Compound & Space group & System & Functional & Remark & Result \\
\hline
bare Ru(0001) surface & - & reaction SiH4 → SiH3* + H* (dissociative adsorption), 1.01 nm² surface cell & r²SCAN+rVV10 & other bonds change too & zero-point correction to the reaction energy (from the separated reactants to the product) -0.10 eV \\
beta-HfF4 & - & - & RPBE//rev-vdW-DF2 & not checked against measurements; has imaginary modes & harmonic enthalpy of formation at 298 K (from solid Hf and F2 gas at 1 bar) -3.541 eV/atom \\
NbAs & I41md & free-standing 1.77 nm thick (001) film, 12 atomic layers, unlike faces with the top one Nb-terminated, with 8.3 F atoms/nm² adsorbed in an ordered layer on the top face & DFT (r2SCAN) & not checked against measurements; for the clean film: magnetic here, unlike the bulk, perhaps spuriously & adsorption energy per F atom (against ½ F2, negative if bound, without zero-point energy) -4.64 eV \\
B2H6 on substrate-free graphene & - & molecularly adsorbed at 0.77 per nm² & RPBE-D3//r²SCAN+rVV10 & not checked against measurements & adsorption energy (negative if bound) -0.25 eV \\
indium zinc oxide (amorphous, 2 In per 1 Zn) & - & O atom (bonded to 4 In at 2.12 to 2.22 Å), sample 1, generated by quenching, no defect introduced & r²SCAN with semicore states & such values missed their lab check; a learned potential made the glass & quadrupole coupling C_Q of ¹⁷O -2.49 MHz \\
AlN(0001) surface terminated by NH2 on three quarters of the top Al and by NH3 on the remaining quarter & - & reaction N-H* + MoO2Br2 → N-MoO2Br* + HBr, 1.00 nm² supercell & optB88-vdW//r²SCAN+rVV10 & r2SCAN+rVV10 missed its lab check on barriers; the polar slab has an unscreened field & transition-state energy (relative to the separated reactants) -0.17 eV \\
Rh(111) under a methylated silica monolayer that faces it with 4 metal-bound oxygens per Si8O12 cell & - & as a model for low-κ dielectrics & DFT (r2SCAN) & not checked against measurements; an idealized interface; one of the cells came out magnetic & energy gained as the hydroxylated monolayer bonds to the metal and releases H2 (positive if favorable) -0.063 J/m² \\
Hf0.5Zr0.5O2 (polar orthorhombic Pca2₁) doped with Zn on 3.12% of the cation sublattice and charge-balanced by vacancies on 1.56% of O sites & - & film orientation (001), +2% biaxial strain, Zr16Hf15ZnO63 simulation cell, one quasi-random structure & r²SCAN+rVV10 & - & effective coordination number of O 3.3; mean bond length of O 2.144 Å \\
GaAl7N8 & Cm & Ru on Al's site, an ordered alloy, on the 4b site with 4 N neighbours at a mean 1.89 Å & DD-RSH-CAM & less sure for a partly filled d or f shell & transition level above valence band (+3/+2) 0.37 eV; transition level below conduction band (+3/+2) 5.61 eV; transition level above valence band (+2/+1) 1.17 eV; transition level below conduction band (+2/+1) 4.82 eV; transition level above valence band (+1/0) 3.15 eV; transition level below conduction band (+1/0) 2.84 eV \\
Br-substituted CoSi2(110) (one Co replaced in the terminating Co/Si plane) & - & Br displaced from the lattice site after relaxation & rev-vdW-DF2 & this method missed its lab check on pure metals & substitution energy (Br taken from gaseous HBr minus ½ H2, Co returned to ferromagnetic solid Co) -0.06 eV; segregation energy (from the like site 3.8 Å deep, negative if this site is favored) -4.10 eV \\
breaking of the silicon-silicon bond in SiH(SiH3)(OH)-SiH3 (a molecular model of silicon) by the F⁻ ion in water & - & 3 additional explicit water molecules, 1 M etchant, associative mechanism & DLPNO-CCSD(T)/CBS//B3LYP-D4 plus ωB97M-V/SMD solvation & this method missed its lab check; rough, as its top isn't a saddle & Gibbs energy barrier at 25 °C (largest rise from the reactants or any minimum reached first) 63.8 kJ/mol; log10 of the Eyring rate per bond in s⁻¹ (25 °C, 1 mol/L of etchant) 1.6 \\
the Σ83 (735)[11-2] symmetric tilt grain boundary in bcc Mo & - & - & r²SCAN + Landauer transport & this method missed its lab check; may not be converged & specific resistance 0.819 fΩ m²; mean electron reflection probability 49.4 %; Landauer conductance per area 0.6036 ×10¹⁵ S/m² \\
neutral Al atom interacting with a neutral Ir atom in vacuum & - & lowest electronic state found, classical scattering, repulsive part of the potential, vs. center-of-mass energy & scalar-relativistic MP2 & not checked against measurements & momentum-transfer cross section (at 100 eV) 3.85 Å²; momentum-transfer cross section (at 300 eV) 2.39 Å² \\
InGaZnO4 in the amorphous state & - & O atom (bonded to 1 Ga and 3 Zn; 3.18 Å from the defect) at interstitial H (charge +1; as a hydroxyl; nearest metals Ga at 2.3 Å, Zn at 2.6 Å, In at 2.8 Å, In at 2.9 Å and In at 3.0 Å) & HSE06 on r²SCAN geometries & such values missed their lab check; a learned potential made the glass; includes a lasting rearrangement of the glass & quadrupole coupling C_Q of ¹⁷O -1.96 MHz \\
hydroxylated α-Al2O3(0001) (15.3 bridging OH/nm²) & - & C atom (in C2F3O2; bonded to 2 O and C) of the adsorbed product of the step OH* + CF3COOH → O2CCF3* + H2O, θ = 0.73 nm⁻² & PBEsol ΔSCF on r²SCAN+rVV10 geometries & its lab check passed, but had no case like this; the product may have lower forms; less sure, as electrons probably drifted into a level that the hole pulls down & core-level C 1s binding energy (from the vacuum level of the adsorbate-free surface, calibrated to one measured line) 293.16 eV \\
rutile MgF2 & P42/mnm & Ge on Mg's site & r²SCAN with HSE06 band edges & an unsure finite-size correction & zero phonon line (electron capture at charge +2) 4.94 eV; relaxation energy (electron capture at charge +2) 2.94 eV; mean phonon energy (electron capture at charge +2) 65 meV; lower bound on the Huang Rhys factor (electron capture at charge +2) 45.4; classical barrier to nonradiative capture (electron capture at charge +2) 0.34 eV; emission width at 300 K (electron capture at charge +2) 1.11 eV \\
reaction chain-C6* → CCCCC* + C* on Si-terminated tetragonal WSi2(112) & - & chain-C6: a chain of bare carbon atoms & r²SCAN+rVV10//rev-vdW-DF2 & the same calculation in rev-vdW-DF2 missed its lab check; the surface itself rearranges; only an estimate, as no saddle converged & activation barrier from the adsorbed reactant 2.01 eV \\
NF3 on hydroxyl-covered wurtzite ZnO (10-10) with μ1-OH, bridging OH and H2O densities of 3.0, 3.0 and 3.0 nm⁻², respectively & - & coverage 0.75 per nm², reacted: split into NO (with O from the surface, unbound), 2 × F (unbound) and F (on Zn), 3 F-N bonds opened & r²SCAN+rVV10 & not checked against measurements; other products may be lower & reactive adsorption energy from the gas (negative if exothermic) -3.95 eV \\
BPSG dielectric containing three boron and two phosphorus atoms per 14 silicon atoms (represented by Si28B6P4O75) & - & reaction Si-O + NH3 → Si-NH2 + H-O of one molecule with one Si-O bond, at one 1.63 Å bond in a linkage with Si–O–P angle 151°, chosen for a low saddle-point energy, nearest neighbours 4 O for the attacked Si and 1 P plus 1 Si for the leaving O & r²SCAN+rVV10 & this method missed its lab check on reaction energies; the glass is a bond-switching model & reaction energy (from the free gas and the empty glass, negative if favourable) -0.06 eV \\
hydrogen interstitial (H_i) in a-In-Ga-Zn-O with In:Ga:Zn = 10:1:1 & - & OH species in charge state +1, O–Zn bond length 1.93 Å, O–In bond length 2.08 Å, nonbonded H···O 1.51 Å to the next O & DFT (r2SCAN) & a learned potential made the glass; this method's wavenumbers just missed their lab check & harmonic O-H stretch wavenumber 3004 cm-1; O-H bond length 0.997 Å; Bader charge of H 0.64 e \\
the gas-phase dissociative electron attachment e⁻ + IrMe(CO)4 → IrMe(CO)3⁻ + CO & - & - & PBE0-D3(BJ)//ωB97X-D3(BJ) & not checked against measurements & thermochemical threshold energy at 0 K -0.32 eV \\
reaction CpH* → (Cp)* + H* on Al-terminated θ-CuAl2(001) & - & - & r²SCAN+rVV10//rev-vdW-DF2 & not checked against measurements & reaction energy (each species adsorbed separately) 0.64 eV \\
CsCl-type RuAl Σ3 (112)[1-10] symmetric tilt boundary with Ti replacing Al & - & solute coverage of 4.59 nm⁻² & LAK + Landauer transport & the same calculation in r2SCAN missed its lab check on pure metals' clean boundaries; may not be converged & specific resistance added to the clean boundary's 0.056 fΩ m²; specific resistance 0.753 fΩ m²; mean electron reflection probability 50.6 %; Landauer conductance per area 0.6727 ×10¹⁵ S/m² \\
cyclo[CH2CH2CH2CH2CH2CH2](ads) on Rh(111) & - & - & r²SCAN+rVV10//rev-vdW-DF2 & the same calculation in rev-vdW-DF2 missed its lab check on binding energies; the slab's lower magnetic state isn't used & harmonic free energy of adsorption at 10 Pa (200 °C) 0.13 eV; harmonic free energy of adsorption at 10 Pa (300 °C) 0.36 eV; harmonic free energy of adsorption at 10 Pa (400 °C) 0.59 eV \\
CH3CH2CH2CH3 on Al-terminated Al3Ti(110) & - & - & RPBE//rev-vdW-DF2 & the same calculation in rev-vdW-DF2 missed its lab check & adsorption energy (negative if bound) 0.15 eV; formation energy (against CH4(g) and H2(g)) 2.54 eV \\
trisilylamine adsorbed on bare W(110) & - & coverage 0.88 per nm², reacted: split into Si3NH8 (on W) and H (on W), 1 Si-H bond opened & r²SCAN+rVV10 & this method missed its lab check; other products may be lower & reactive adsorption energy from the gas (negative if exothermic) -7.31 eV \\
ZrO2 in the amorphous state & - & one Ar atom, energetically preferred site in one glass model, centered 2.13 Å from the nearest atom of the unperturbed network, closest approach Ar–O at 2.62 Å, guest at rest & r²SCAN+rVV10 & a learned potential made the glass & harmonic wavenumber of the guest with the glass held still (highest mode) 250 cm-1; harmonic wavenumber of the guest with the glass held still (2nd highest mode) 170 cm-1; harmonic wavenumber of the guest with the glass held still (3rd highest mode) 150 cm-1 \\
orthorhombic La11Ni4In9 & Cmmm, no. 65 & r2SCAN cell and atomic positions, with b > a > c & DFT (r2SCAN) & - & mean Fermi velocity 3.23 ×10⁵ m/s \\
hexagonal NbSi2 & P6222, no. 180 & Co replacing Si & RPBE & - & local magnetic moment of the Co defect atom along the cell's 1.12 μB \\
Br⁻ + CFClI dissociation channel of isolated CFClBrI⁻ & - & - & ωB97M-V//ωB97X-D3(BJ) & not checked against measurements & dissociation energy at 0 K 0.84 eV \\
hydroxyl-covered monoclinic HfO2(-111) with OH densities of 2.3 nm⁻² (terminal) and 2.3 nm⁻² (bridging) & - & Ru atom (bonded to 10 C) of intact adsorbed RuCp2, θ = 0.76 nm⁻² & r²SCAN ΔSCF on r²SCAN+rVV10 geometries & not checked against measurements; less sure for a transition metal in a compound & core-level Ru 3d5/2 binding-energy shift (relative to Ru bonded to 10 C in gaseous RuCp2) -0.28 eV; initial-state part of the Ru 3d5/2 shift (relative to Ru bonded to 10 C in gaseous RuCp2) 0.67 eV; final-state (screening) part of the Ru 3d5/2 shift (relative to Ru bonded to 10 C in gaseous RuCp2) -0.95 eV \\
the gas-phase ligand exchange MoOCl3 + SiH(CH3)3 → MoH(O)Cl2 + SiCl(CH3)3 & - & - & ωB97X-D3(BJ) & - & reaction entropy at 298 K and 1 bar -2.4 J/(mol K); zero-point contribution to the reaction enthalpy -1.3 kJ/mol \\